First-principles data

Q: What does DD-RSH-CAM give for the Si(Ga) defect in Ga₇InN₈ (Cm, no. 8) (Wyckoff position 4b at (0.25, 0.25, 0.5))?
A: The (+/0) donor level above the valence band is 3.04 eV and the (+/0) donor level below the conduction band is 0.02 eV.

Q: What does HSE06 give for Ga on Si's site next to interstitial C in 4H-SiC (P63mc)?
A: The (+/0) donor level above the valence band is 1.57 eV, the (+/0) donor level below the conduction band is 1.57 eV, the (0/−) acceptor level above the valence band is 2.04 eV and the (0/−) acceptor level below the conduction band is 1.10 eV.

Task: estimate the HSE06 result for an Al(Si)-S(Si) pair in Si.
Answer: (+/0) donor level above the valence band 0.91 eV and (+/0) donor level below the conduction band 0.23 eV

Q: What does HSE06 give for Cu vacancy in BiCuPdSe3 (P212121)?
A: The (0/−) acceptor level above the valence band is 0.01 eV and the (0/−) acceptor level below the conduction band is 0.99 eV.

Q: What does HSE06 give for B on Ga's site next to interstitial F in wurtzite GaN (P63mc) (remark: B_Ga–F_i(+1) can rearrange into a lower defect; B_Ga–F_i can rearrange into a lower defect; the host may rearrange around B_Ga–F_i(+1))?
A: The (+/0) donor level above the valence band is 0.83 eV and the (+/0) donor level below the conduction band is 2.37 eV.

Task: estimate the r2SCAN with HSE06 band edges result for La on Sr's site in SrZnAsF (P4/nmm) (remark: further charges may be stable).
Answer: (+/0) donor level above the valence band 1.49 eV and (+/0) donor level below the conduction band 0.01 eV

Q: What does HSE06 give for the V(S) defect in CuS₇SiY₃ (P6₃, no. 173) (6c (0.11, 0.58, 0.74)) (remark: further charges may be stable)?
A: The (2+/0) transition level above the valence band is 1.36 eV and the (2+/0) transition level below the conduction band is 1.39 eV.

Task: estimate the HSE06 result for Ga vacancy in RuGa2 (Fddd).
Answer: (0/−) acceptor level above the valence band 0.00 eV, (0/−) acceptor level below the conduction band 0.58 eV, (−/2−) double acceptor level above the valence band 0.00 eV, (−/2−) double acceptor level below the conduction band 0.58 eV, (2−/3−) triple acceptor level above the valence band 0.00 eV and (2−/3−) triple acceptor level below the conduction band 0.58 eV

Task: estimate the r2SCAN+rVV10 with HSE06 band edges result for the V(H) defect in NH₄Y(C₂O₄)(SO₄)·H₂O (P2₁/c, no. 14) (Wyckoff 4e, x = 0.03, y = 0.59, z = 0.26).
Answer: (+/0) donor level above the valence band 1.54 eV, (+/0) donor level below the conduction band 3.68 eV, (0/−) acceptor level above the valence band 2.55 eV and (0/−) acceptor level below the conduction band 2.68 eV

Task: estimate the DD-RSH-CAM result for the Ga(Al) defect in AlGaS₄Sr (P4/nbm, no. 125).
Answer: (+/0) donor level above the valence band 0.10 eV and (+/0) donor level below the conduction band 4.56 eV

Q: What does DD-RSH-CAM give for the Li(Sr) defect in B₆O₁₈Sr₇Zr (R-3, no. 148) (crystallographic site 18f, atomic coordinates (0.04, 0.46, 0.32)) (remark: further charges may be stable)?
A: The (0/−) acceptor level above the valence band is 2.50 eV and the (0/−) acceptor level below the conduction band is 5.57 eV.

Task: estimate the r2SCAN+rVV10 with HSE06 band edges result for the Hᵢ defect in Al₂SiTe (I-42d, no. 122).
Answer: (+/−) transition level above the valence band 0.77 eV and (+/−) transition level below the conduction band 0.82 eV

Task: estimate the r2SCAN with HSE06 band edges result for the Hᵢ defect in As₄Ca₃Cu₂Zn₂ (P-3m1, no. 164).
Answer: (0/−) acceptor level above the valence band 0.01 eV and (0/−) acceptor level below the conduction band 0.66 eV

Q: What does r2SCAN give for a S(C)-Cᵢ pair in cubic diamond (C) (remark: the host may rearrange around S_C–C_i(0); the host may rearrange around S_C–C_i(-1))?
A: The (0/−) acceptor level above the valence band is 3.85 eV.

Q: What does DD-RSH-CAM give for the V(N) defect in Ba₃F₃N (P2₁/m, no. 11) (remark: further charges may be stable)?
A: The (3+/2+) triple donor level above the valence band is 0.77 eV, the (3+/2+) triple donor level below the conduction band is 2.70 eV, the (2+/+) double donor level above the valence band is 2.17 eV and the (2+/+) double donor level below the conduction band is 1.30 eV.

Task: estimate the HSE06 result for Sb on Sn's site in CdSnF6 (R-3).
Answer: (+/0) donor level above the valence band 5.32 eV, (+/0) donor level below the conduction band 0.94 eV, (0/−) acceptor level above the valence band 5.33 eV and (0/−) acceptor level below the conduction band 0.92 eV